DFT results

Task: estimate the PBEsol on HSE06 geometries result for a substitutional Cu impurity at the Ga site in GaP (charge 0, spin 1, about C3v symmetry, nucleus: Cu with 4 P at 2.27 to 2.32 Å, part of the defect and with the most spin) (remark: transition-metal guests' couplings missed their lab check; sensitive to the k-mesh; much of the isotropic part may be the PAW potential's error; rough, as it's sensitive to the k-mesh; the orbital term is left out, and may be large).
Answer: isotropic ⁶³Cu hyperfine coupling a -37.8 MHz